Simulation summary

- cyclo[C(CH3)(NCH3)N(CH3)SiH] adsorbed on Ni(111): rev-vdW-DF2 (remark: some starts fell apart, so it may be short-lived) C-Si bond length within the adsorbate 2.38 Å, Si-H bond length within the adsorbate 1.77 Å, Si-N bond length within the adsorbate 1.71 Å